{"compound": "c-[C(C(CH)(CH3))CHCHC(CH3)CHCH]* + O* → c-[C(C(C)(CH3))CHCHC(CH3)CHCH]* + OH* on Ru(0001)", "method": "rev-vdW-DF2", "C-H distance in the transition state (breaking bond) [Å]": 1.50, "H-O distance in the transition state (forming bond) [Å]": 1.27, "magnitude of the transition state's imaginary frequency (rigid slab) [cm-1]": 1590, "net Bader charge on the adsorbate in the transition state [e]": -1.43, "zero-point correction to the forward barrier [eV]": -0.13}
{"compound": "dissociation of adsorbed CH3CHCHC into adsorbed CH3CCHC and H on Ni(111)", "method": "rev-vdW-DF2", "C-H distance in the transition state (breaking bond) [Å]": 1.64, "magnitude of the transition state's imaginary frequency (rigid slab) [cm-1]": 920, "net Bader charge on the adsorbate in the transition state [e]": -0.61, "zero-point correction to the forward barrier [eV]": -0.15}
{"compound": "elementary step cyclo[CCH(O)CHCHCHCH]* + O* -> cyclo[CCCH(O)CHCHCH]* + OH* on the Rh(211) surface", "method": "rev-vdW-DF2", "C-H distance in the transition state (breaking bond) [Å]": 1.42, "H-O distance in the transition state (forming bond) [Å]": 1.30, "magnitude of the transition state's imaginary frequency (rigid slab) [cm-1]": 1621, "net Bader charge on the adsorbate in the transition state [e]": -1.35, "zero-point correction to the forward barrier [eV]": -0.16}
{"compound": "reaction Mo(CH2CHCH2)Cp(CO)2* → Mo(cyclo[CCHCHCHCH])(CH2CHCH2)(CO)2* + H* on Mo(110) precovered with 1.7 CH2CHCH2 per nm²", "system": "1.75 nm² cell", "method": "rev-vdW-DF2", "C-H distance in the transition state (breaking bond) [Å]": 1.44, "magnitude of the transition state's imaginary frequency (rigid slab) [cm-1]": 849, "net Bader charge on the adsorbate in the transition state [e]": -3.27, "zero-point correction to the forward barrier [eV]": -0.18}
{"compound": "the reaction CH3NC(CH3)NC* + O* → CH2NC(CH3)NC* + OH* on Ir(111)", "method": "rev-vdW-DF2", "C-H distance in the transition state (breaking bond) [Å]": 1.33, "H-O distance in the transition state (forming bond) [Å]": 1.39, "magnitude of the transition state's imaginary frequency (rigid slab) [cm-1]": 1331, "net Bader charge on the adsorbate in the transition state [e]": -1.07, "zero-point correction to the forward barrier [eV]": -0.16}
{"compound": "dissociation of cyclo[CH2CH2CH2CH2CH2CH2CH2CH2]* into cyclo[CH2CH2CH2CH2CH2CH2CH2CH]* and H* on the Al-terminated (001) slab of θ-CuAl2", "method": "rev-vdW-DF2", "C-H distance in the transition state (breaking bond) [Å]": 1.58, "magnitude of the transition state's imaginary frequency (rigid slab) [cm-1]": 1281, "net Bader charge on the adsorbate in the transition state [e]": -0.98, "zero-point correction to the forward barrier [eV]": -0.19}
{"compound": "dissociation of adsorbed CH2CO into adsorbed CHCO and H on W(110)", "method": "rev-vdW-DF2", "C-H distance in the transition state (breaking bond) [Å]": 1.42, "magnitude of the transition state's imaginary frequency (rigid slab) [cm-1]": 693, "net Bader charge on the adsorbate in the transition state [e]": -1.46, "zero-point correction to the forward barrier [eV]": -0.15}
{"compound": "the reaction CH3CHCH2* → CH3CHCH* + H* on Hf/N-terminated HfN(100)", "method": "rev-vdW-DF2", "remark": "the program warned about an electronic state", "C-H distance in the transition state (breaking bond) [Å]": 1.72, "magnitude of the transition state's imaginary frequency (rigid slab) [cm-1]": 674, "net Bader charge on the adsorbate in the transition state [e]": -1.02, "zero-point correction to the forward barrier [eV]": -0.11}
{"compound": "the reaction C2H5* → C2H4* + H* on Al/Ni-terminated NiAl(110)", "method": "rev-vdW-DF2", "C-H distance in the transition state (breaking bond) [Å]": 1.50, "magnitude of the transition state's imaginary frequency (rigid slab) [cm-1]": 909, "net Bader charge on the adsorbate in the transition state [e]": -0.39, "zero-point correction to the forward barrier [eV]": -0.13}